Computed values

ytterbium oxysulfide (No. 164) by DFT (r2SCAN) (remark: may be too low, without LO-TO splitting) → highest phonon frequency ω$_{max}$ 517 cm⁻¹
Ba2AsP (Cm) by r²SCAN+rVV10 (remark: may be too low, without LO-TO splitting) → highest phonon frequency ω$_{max}$ 325 cm⁻¹
Rb2HfF6 (P-3m1) by DFT (r2SCAN) → highest phonon frequency ω$_{max}$ 590 cm⁻¹, arithmetic mean of the phonon frequencies 210 cm⁻¹, Debye temperature θ$_D$ from the average phonon frequency 404 K, width of the largest phonon bandgap 192 cm⁻¹, vibrational energy at 0 K 39.1 meV atom⁻¹, specific heat c$_v$ at 298 K 0.429 J/g·K
alpha-O$_4$Sr$_2$V (No. 139) by r²SCAN+U → highest phonon frequency ω$_{max}$ 777 cm⁻¹, ω$_{LO}$,max at Γ 682 cm⁻¹, arithmetic mean of the phonon frequencies 303 cm⁻¹, Debye temperature θ$_D$ from the average phonon frequency 581 K, width of the largest phonon bandgap 0 cm⁻¹, vibrational energy at 0 K 56.3 meV atom⁻¹
MgIn2Se4 (R-3m) by r²SCAN+rVV10 → highest phonon frequency ω$_{max}$ 291 cm⁻¹, ω$_{LO}$,max at Γ 291 cm⁻¹, arithmetic mean of the phonon frequencies 147 cm⁻¹, Debye temperature θ$_D$ from the average phonon frequency 282 K, width of the largest phonon bandgap 12 cm⁻¹, vibrational energy at 0 K 27.3 meV atom⁻¹
B$_2$Cs$_2$LiNdO$_6$ (No. 57) by DFT (r2SCAN) → highest phonon frequency ω$_{max}$ 1358 cm⁻¹, ω$_{LO}$,max at Γ 1358 cm⁻¹, arithmetic mean of the phonon frequencies 431 cm⁻¹, Debye temperature θ$_D$ from the average phonon frequency 826 K, width of the largest phonon bandgap 275 cm⁻¹, vibrational energy at 0 K 80.1 meV atom⁻¹
Ga$_3$In$_2$P$_3$S$_3$ (No. 25) by DFT (r2SCAN) → highest phonon frequency ω$_{max}$ 395 cm⁻¹, ω$_{LO}$,max at Γ 395 cm⁻¹, arithmetic mean of the phonon frequencies 223 cm⁻¹, Debye temperature θ$_D$ from the average phonon frequency 428 K, width of the largest phonon bandgap 17 cm⁻¹, vibrational energy at 0 K 41.5 meV atom⁻¹
trigonal gadolinium(III) hydride by DFT (r2SCAN) (remark: has imaginary modes; may be too low, without LO-TO splitting) → highest phonon frequency ω$_{max}$ 1375 cm⁻¹
GaHfIrRu (No. 216) by DFT (r2SCAN) (remark: may be too low, without LO-TO splitting) → highest phonon frequency ω$_{max}$ 236 cm⁻¹
GdO$_6$Y$_3$ (No. 5) by DFT (r2SCAN) → highest phonon frequency ω$_{max}$ 604 cm⁻¹, ω$_{LO}$,max at Γ 600 cm⁻¹, arithmetic mean of the phonon frequencies 312 cm⁻¹, Debye temperature θ$_D$ from the average phonon frequency 598 K, width of the largest phonon bandgap 34 cm⁻¹, vibrational energy at 0 K 58.0 meV atom⁻¹
gillespite II (BaFeO$_{10}$Si$_4$) by r²SCAN+U → highest phonon frequency ω$_{max}$ 1259 cm⁻¹, ω$_{LO}$,max at Γ 1255 cm⁻¹, arithmetic mean of the phonon frequencies 485 cm⁻¹, Debye temperature θ$_D$ from the average phonon frequency 930 K, width of the largest phonon bandgap 177 cm⁻¹, vibrational energy at 0 K 90.1 meV atom⁻¹
jeppeite (K2Ti6O13) (C2/m) by DFT (r2SCAN) → highest phonon frequency ω$_{max}$ 955 cm⁻¹, ω$_{LO}$,max at Γ 955 cm⁻¹, arithmetic mean of the phonon frequencies 371 cm⁻¹, Debye temperature θ$_D$ from the average phonon frequency 711 K, width of the largest phonon bandgap 0 cm⁻¹, vibrational energy at 0 K 68.9 meV atom⁻¹
Ti2Sn3O10 (Cmm2) by DFT (r2SCAN) → highest phonon frequency ω$_{max}$ 788 cm⁻¹, ω$_{LO}$,max at Γ 781 cm⁻¹, arithmetic mean of the phonon frequencies 383 cm⁻¹, Debye temperature θ$_D$ from the average phonon frequency 734 K, width of the largest phonon bandgap 0 cm⁻¹, vibrational energy at 0 K 71.2 meV atom⁻¹
B$_5$Ba$_2$LiO$_{10}$ (No. 11) by DFT (r2SCAN) → highest phonon frequency ω$_{max}$ 1498 cm⁻¹, ω$_{LO}$,max at Γ 1498 cm⁻¹, arithmetic mean of the phonon frequencies 581 cm⁻¹, Debye temperature θ$_D$ from the average phonon frequency 1115 K, width of the largest phonon bandgap 79 cm⁻¹, vibrational energy at 0 K 108.1 meV atom⁻¹
CoLaSi$_3$ (No. 107) by DFT (r2SCAN) → highest phonon frequency ω$_{max}$ 361 cm⁻¹, arithmetic mean of the phonon frequencies 229 cm⁻¹, Debye temperature θ$_D$ from the average phonon frequency 439 K, width of the largest phonon bandgap 16 cm⁻¹, vibrational energy at 0 K 42.6 meV atom⁻¹, specific heat c$_v$ at 298 K 0.395 J/g·K
AgCuGeTe$_4$Zn (No. 82) by r²SCAN+rVV10 (remark: may be too low, without LO-TO splitting) → highest phonon frequency ω$_{max}$ 228 cm⁻¹